hexagonal BN, O dopant on a N site neighboring a C dopant on a N site, at the measured lattice, charge +1, spin 1/2, about Cs symmetry, nucleus: B with 2 N at 1.43 to 1.44 Å and 1 C at 1.51 Å, 1.51 Å from the atom with the most spin by HSE06 (remark: in a test radical the isotropic part was over 25% off the all-electron value) -> principal ¹¹B hyperfine coupling constant of smallest magnitude -17.2 MHz, principal ¹¹B hyperfine coupling constant with the second-largest absolute value -18.0 MHz, ¹¹B principal hyperfine component Azz (largest in magnitude) -23.0 MHz, core polarisation term of the ¹¹B isotropic HFCC -0.05 MHz